Relaxed structures from a DFT study of La on Al's site next to Mg on Al's site in Al2O3 (R-3c)

They can include metastable forms and reference structures, such as a clean host or a free molecule. Learned potentials proposed many of the starting structures, and made any amorphous part.

A periodic cell (Al74LaMgO114, net moment 1 μB), relaxed in r2SCAN:
190
Lattice="4.7594 10.9914 -4.332 7.1392 -9.6175 -4.332 -11.8986 -1.3739 -4.332" pbc="T T T"
O -0.742 -1.477 -11.919
O 1.643 0.03 -11.852
O -0.973 1.378 -11.857
Al -0.01 -0.004 -11.054
Al 2.37 1.378 -10.659
Al 0.004 -2.742 -10.583
Al -2.386 1.375 -10.561
O -1.629 -5.309 -9.754
O -3.832 -4.112 -9.754
O -1.651 -2.831 -9.755
O 3.301 0.012 -9.751
O 0.931 -4.11 -9.743
O 3.105 -2.844 -9.747
O -4.038 -1.264 -9.75
O 0.715 -1.271 -9.724
O 5.481 -1.258 -9.747
O -1.466 0 -9.733
O -4.038 1.255 -9.743
O 0.727 1.254 -9.737
O 5.494 1.266 -9.735
O -1.652 2.862 -9.728
O 3.097 2.864 -9.748
O -3.837 4.1 -9.747
O 0.912 4.142 -9.716
O -1.654 5.38 -9.736
Al -4.734 -5.488 -8.903
Al 0.024 -5.484 -8.906
Al -2.382 -1.366 -8.909
Al 2.38 -1.356 -8.912
Al 7.118 -1.375 -8.91
Al -4.759 2.745 -8.906
Al 0.008 2.743 -8.904
Al 4.745 2.748 -8.915
Al -2.384 6.855 -8.909
Al -2.364 -4.114 -8.423
Al 2.373 -4.1 -8.419
Al -4.755 -0.002 -8.431
Al 0.003 0 -8.419
Al 4.754 0.009 -8.43
Al 9.5 -0.011 -8.428
Al -2.37 4.12 -8.41
Al 2.374 4.12 -8.422
Al -4.745 8.185 -8.376
Al -4.856 -8.183 -8.346
O -0.713 -6.727 -7.559
O -3.293 -5.478 -7.57
O 1.469 -5.476 -7.564
O -5.477 -4.232 -7.59
O -0.72 -4.218 -7.581
O 3.993 -4.196 -7.576
O -3.099 -2.637 -7.589
O 1.645 -2.619 -7.573
O 6.406 -2.617 -7.591
O -5.664 -1.386 -7.588
O -0.921 -1.373 -7.579
O 3.832 -1.357 -7.579
O 8.587 -1.367 -7.586
O -3.115 -0.115 -7.595
O 1.65 -0.104 -7.568
O 6.4 -0.105 -7.579
O -5.463 1.491 -7.591
O -0.72 1.484 -7.574
O 4.029 1.486 -7.579
O 8.769 1.47 -7.576
O -3.286 2.744 -7.575
O 1.458 2.749 -7.569
O 6.209 2.744 -7.574
O -5.465 4.022 -7.595
O -0.723 4.008 -7.566
O 4.026 4.006 -7.584
O -7.868 5.628 -7.589
O -3.103 5.599 -7.573
O 1.65 5.6 -7.57
O -5.692 6.852 -7.573
O -0.916 6.865 -7.589
O -3.095 8.108 -7.562
O -0.865 -9.568 -7.539
O -3.21 -8.31 -7.499
O -5.521 -6.717 -7.547
O 8.756 4.008 -7.549
Al 4.756 -2.728 -6.752
Al 2.384 1.38 -6.751
Al -7.074 1.461 -6.75
Al -7.163 -6.865 -6.717
Al -2.388 -6.86 -6.726
Al 2.39 -6.857 -6.73
Al -4.728 -2.775 -6.745
Al -0.002 -2.741 -6.743
Al 9.527 -2.701 -6.741
Al -2.369 1.358 -6.748
Al 7.129 1.369 -6.74
Al -4.75 5.495 -6.733
Al -0.004 5.5 -6.742
Al 4.743 5.489 -6.748
Al -2.384 9.627 -6.739
Al 2.368 -9.616 -6.256
Al 0.001 -5.488 -6.254
Al 4.74 -5.447 -6.295
Al -7.035 -1.423 -6.287
Al -2.383 -1.386 -6.272
Al 2.377 -1.372 -6.257
Al 7.138 -1.371 -6.266
Al 4.767 2.75 -6.263
Al -4.697 2.773 -6.254
Al 0.001 2.754 -6.25
Al -9.518 2.878 -6.287
Al 7.122 6.822 -6.257
Al -2.38 6.877 -6.261
Al 2.375 6.857 -6.259
Al -4.763 -5.494 -6.243
O -1.669 0.092 -5.464
O 3.092 -8.137 -5.402
O 0.921 -6.865 -5.408
O -1.647 -5.604 -5.409
O 3.106 -5.602 -5.415
O 7.915 -5.615 -5.351
O -8.814 -4.127 -5.395
O -4.01 -4.02 -5.421
O 0.731 -4.002 -5.413
O 5.499 -4.004 -5.415
O -6.167 -2.792 -5.43
O -1.457 -2.752 -5.421
O 3.302 -2.747 -5.42
O -8.572 -1.826 -5.428
O -4.03 -1.492 -5.426
O 0.733 -1.469 -5.392
O 5.496 -1.488 -5.434
O -6.42 0.12 -5.411
O 3.109 0.113 -5.396
O -3.83 1.364 -5.419
O 0.93 1.378 -5.393
O 5.667 1.371 -5.397
O -8.367 1.744 -5.433
O -1.65 2.638 -5.414
O 3.124 2.63 -5.419
O -6.278 2.694 -5.389
O 0.74 4.219 -5.379
O 5.499 4.24 -5.431
O -4.004 4.259 -5.417
O -1.453 5.515 -5.44
O 3.301 5.498 -5.43
O 0.728 6.758 -5.414
O 5.472 6.767 -5.423
O 3.095 8.344 -5.418
O 0.884 9.596 -5.427
O 5.545 -6.813 -5.284
La -9.618 0.034 -5.135
Al -2.376 -4.129 -4.576
Al 2.383 -4.118 -4.576
Al -4.763 -0.012 -4.576
Al -0.046 0.008 -4.613
Al 4.766 -0.029 -4.585
Al -2.369 4.149 -4.585
Al 2.419 4.12 -4.572
Al 4.748 8.26 -4.573
Al 4.712 -8.281 -4.532
Al 2.364 -6.873 -4.085
Al -4.765 -2.761 -4.1
Al -0.004 -2.766 -4.099
Al 4.775 -2.774 -4.108
Al -2.413 1.365 -4.109
Al 2.403 1.374 -4.116
Al -0.006 5.518 -4.1
Al 4.785 5.533 -4.109
Al -7.085 1.42 -4.047
O 1.639 -5.386 -3.251
O -0.927 -4.13 -3.257
O 3.831 -4.132 -3.257
O -3.123 -2.878 -3.258
O 1.645 -2.869 -3.255
O -5.499 -1.269 -3.262
O -0.759 -1.319 -3.256
O 4.057 -1.289 -3.299
O -3.326 -0.019 -3.262
O -0.8 1.14 -3.334
O -1.01 4.242 -3.285
O 3.888 4.184 -3.294
O -5.462 1.271 -3.235
O 4.017 1.27 -3.161
O 1.801 2.842 -3.186
O -3.106 2.864 -3.246
O 1.652 5.408 -3.247
O 1.49 0.045 -3.13
Mg -0.051 2.785 -2.565
Al 2.424 -1.452 -2.408
Al -2.442 -1.407 -2.416
Al -0.156 -0.083 -2.004
O 0.921 -1.338 -1.079
O -1.747 -0.157 -1.093
O 0.152 1.472 -1.059

A periodic cell (Al74LaMgO114, charge -1), relaxed in r2SCAN:
190
Lattice="4.7594 10.9914 -4.332 7.1392 -9.6175 -4.332 -11.8986 -1.3739 -4.332" pbc="T T T"
O -0.738 -1.475 -11.922
O -0.982 1.38 -11.861
O 1.654 0.014 -11.838
Al -0.004 0.006 -11.069
Al 2.372 1.378 -10.676
Al 0.006 -2.738 -10.585
Al -2.391 1.374 -10.58
O -1.63 -5.294 -9.758
O -3.835 -4.108 -9.75
O -1.651 -2.823 -9.757
O 0.932 -4.109 -9.743
O 3.107 -2.844 -9.745
O -4.038 -1.264 -9.746
O 0.715 -1.273 -9.719
O 5.484 -1.261 -9.744
O -1.467 0.002 -9.736
O 3.306 0.012 -9.745
O -4.04 1.251 -9.737
O 0.728 1.252 -9.738
O 5.503 1.263 -9.723
O -1.651 2.857 -9.729
O 3.096 2.864 -9.744
O -3.834 4.092 -9.744
O 0.914 4.141 -9.712
O -1.65 5.375 -9.739
Al -4.738 -5.499 -8.901
Al 0.022 -5.485 -8.91
Al -2.381 -1.362 -8.91
Al 2.38 -1.355 -8.913
Al 7.123 -1.376 -8.908
Al -4.758 2.741 -8.904
Al 0.008 2.739 -8.908
Al 4.743 2.746 -8.915
Al -2.384 6.849 -8.911
Al -4.856 -8.22 -8.416
Al -2.365 -4.113 -8.426
Al 2.375 -4.101 -8.416
Al -4.756 -0.001 -8.43
Al 0.003 0 -8.426
Al 4.755 0.008 -8.428
Al 9.498 0.009 -8.428
Al -2.368 4.115 -8.417
Al 2.373 4.118 -8.425
Al -4.746 8.181 -8.377
O -5.504 -6.73 -7.554
O -0.713 -6.721 -7.554
O -3.289 -5.474 -7.567
O 1.462 -5.472 -7.566
O -5.476 -4.234 -7.587
O -0.723 -4.213 -7.581
O 3.993 -4.198 -7.57
O -3.098 -2.635 -7.587
O 1.645 -2.619 -7.571
O 6.409 -2.616 -7.59
O -5.661 -1.387 -7.585
O -0.921 -1.371 -7.578
O 3.834 -1.359 -7.577
O 8.589 -1.36 -7.585
O -3.114 -0.115 -7.592
O 1.65 -0.105 -7.568
O 6.4 -0.105 -7.575
O -5.465 1.491 -7.587
O -0.719 1.481 -7.574
O 4.028 1.485 -7.576
O 8.764 1.478 -7.578
O -3.284 2.741 -7.573
O 1.458 2.748 -7.568
O 6.205 2.745 -7.572
O -5.463 4.022 -7.596
O -0.723 4.005 -7.566
O 4.022 4.006 -7.58
O -7.867 5.63 -7.59
O -3.098 5.594 -7.57
O 1.65 5.601 -7.57
O -5.69 6.846 -7.57
O -0.911 6.862 -7.587
O -3.09 8.102 -7.559
O -0.845 -9.564 -7.517
O -3.203 -8.313 -7.504
O 8.742 4.005 -7.536
Al -7.15 -6.877 -6.733
Al -2.395 -6.871 -6.734
Al 2.388 -6.851 -6.729
Al -4.724 -2.78 -6.742
Al -0.002 -2.74 -6.74
Al 4.758 -2.735 -6.749
Al 9.528 -2.697 -6.741
Al -2.365 1.357 -6.742
Al 2.382 1.379 -6.747
Al 7.132 1.373 -6.742
Al -7.077 1.475 -6.74
Al -4.747 5.493 -6.731
Al -0.002 5.495 -6.736
Al 4.741 5.488 -6.746
Al -2.382 9.628 -6.734
Al 2.372 -9.613 -6.25
Al -0.004 -5.488 -6.254
Al 4.74 -5.461 -6.253
Al -7.031 -1.432 -6.289
Al -2.382 -1.383 -6.269
Al 2.377 -1.371 -6.256
Al 7.137 -1.37 -6.263
Al 4.765 2.749 -6.262
Al -9.525 2.877 -6.282
Al 7.126 6.807 -6.257
Al -2.377 6.874 -6.259
Al 2.374 6.86 -6.257
Al -4.761 -5.504 -6.249
Al -4.687 2.773 -6.25
Al 0 2.752 -6.246
O -1.663 0.09 -5.458
O 3.089 -8.13 -5.405
O 0.911 -6.868 -5.408
O -1.649 -5.604 -5.406
O 3.073 -5.591 -5.419
O 7.924 -5.599 -5.353
O -8.809 -4.156 -5.393
O -4.007 -4.023 -5.42
O 0.722 -4 -5.412
O 5.497 -3.983 -5.415
O -6.158 -2.798 -5.429
O -1.46 -2.749 -5.417
O 3.297 -2.744 -5.419
O -8.553 -1.873 -5.433
O -4.03 -1.491 -5.424
O 0.732 -1.47 -5.392
O 5.495 -1.481 -5.434
O -6.427 0.118 -5.408
O 3.109 0.115 -5.398
O -3.827 1.359 -5.42
O 0.929 1.375 -5.393
O 5.666 1.371 -5.394
O -8.358 1.788 -5.433
O -1.651 2.637 -5.414
O 3.123 2.63 -5.418
O -6.259 2.7 -5.386
O 0.741 4.222 -5.385
O 5.5 4.237 -5.43
O -3.999 4.262 -5.416
O -1.453 5.513 -5.436
O 3.299 5.498 -5.431
O 0.729 6.757 -5.412
O 5.471 6.761 -5.423
O 3.096 8.344 -5.417
O 0.884 9.595 -5.426
O 5.525 -6.761 -5.311
La -9.552 0.017 -5.15
Al 4.74 -8.225 -4.57
Al -2.375 -4.13 -4.574
Al 2.376 -4.117 -4.578
Al -4.765 -0.009 -4.571
Al -0.04 0.006 -4.589
Al 4.761 -0.027 -4.584
Al -2.366 4.146 -4.563
Al 2.414 4.117 -4.564
Al 4.75 8.26 -4.576
Al 2.366 -6.872 -4.086
Al -4.762 -2.762 -4.096
Al -0.005 -2.761 -4.094
Al 4.777 -2.776 -4.11
Al -2.408 1.368 -4.101
Al 2.393 1.378 -4.108
Al -0.007 5.508 -4.092
Al 4.785 5.533 -4.111
Al -7.09 1.426 -4.042
O -0.928 -4.129 -3.255
O 3.834 -4.139 -3.262
O -3.119 -2.874 -3.255
O 1.647 -2.878 -3.258
O -5.497 -1.271 -3.26
O 4.061 -1.294 -3.305
O -3.326 -0.019 -3.261
O -0.8 1.139 -3.328
O -3.118 2.865 -3.256
O -1.004 4.235 -3.281
O 3.889 4.187 -3.303
O 1.634 -5.389 -3.247
O -0.747 -1.314 -3.243
O -5.463 1.272 -3.234
O 4.017 1.27 -3.158
O 1.784 2.849 -3.189
O 1.656 5.415 -3.249
O 1.501 0.029 -3.147
Mg -0.091 2.758 -2.474
Al 2.423 -1.463 -2.406
Al -2.428 -1.398 -2.411
Al -0.136 -0.049 -1.964
O 0.935 -1.362 -1.08
O -1.753 -0.154 -1.094
O 0.241 1.413 -1.025
